Computed values

[r²SCAN] Y3TaO7 (Cmcm) (remark: has imaginary modes): most negative phonon frequency = -69 1/cm, highest lattice vibrational frequency = 886 1/cm
[r2SCAN+rVV10] BiCu2AlSe4 (I-42m) (remark: has imaginary modes): most negative phonon frequency = -42 1/cm, highest lattice vibrational frequency = 391 1/cm, maximum ωLO(Γ) = 368 1/cm
[r2SCAN+U] FeInAlF6 (C2) (remark: has imaginary modes): most negative phonon frequency = -41 1/cm, highest lattice vibrational frequency = 638 1/cm, maximum ωLO(Γ) = 638 1/cm
[r2SCAN+rVV10] Ag3PSe4 (I-42m) (remark: has imaginary modes): most negative phonon frequency = -26 1/cm, highest lattice vibrational frequency = 403 1/cm, maximum ωLO(Γ) = 393 1/cm
[r2SCAN+U] La3CoGa2O9 (P-3m1) (remark: has imaginary modes): most negative phonon frequency = -182 1/cm, highest lattice vibrational frequency = 805 1/cm
[r2SCAN+U] LiTi2O4 (P2/m) (remark: has imaginary modes): most negative phonon frequency = -535 1/cm
[r²SCAN] BiMg2O2(PO4) (Cmcm) (remark: has imaginary modes): most negative phonon frequency = -43 1/cm, highest lattice vibrational frequency = 1158 1/cm, maximum ωLO(Γ) = 1158 1/cm
[r2SCAN+U+rVV10] CuMn3O8 (R-3m) (remark: has imaginary modes): most negative phonon frequency = -220 1/cm
[r2SCAN+rVV10] SrLaCuSe3 (Cmcm) (remark: has imaginary modes): most negative phonon frequency = -25 1/cm, highest lattice vibrational frequency = 215 1/cm, maximum ωLO(Γ) = 215 1/cm
[r²SCAN] HgBeO2 (I-42d) (remark: has imaginary modes): most negative phonon frequency = -38 1/cm, highest lattice vibrational frequency = 809 1/cm, maximum ωLO(Γ) = 809 1/cm
[r2SCAN+rVV10] In2(O2)F6 (Fmmm) (remark: has imaginary modes): most negative phonon frequency = -13 1/cm, highest lattice vibrational frequency = 1615 1/cm
[r2SCAN+U] Ba3FeTa2O9 (C2/m) (remark: has imaginary modes): most negative phonon frequency = -218 1/cm, highest lattice vibrational frequency = 822 1/cm, maximum ωLO(Γ) = 814 1/cm